First-principles data

V0.75Ti0.25O2 (C2/m), random alloy / r2SCAN+U / mean nearest-neighbour V–O distance 1.90 Å / mean nearest-neighbour Ti–O distance 1.92 Å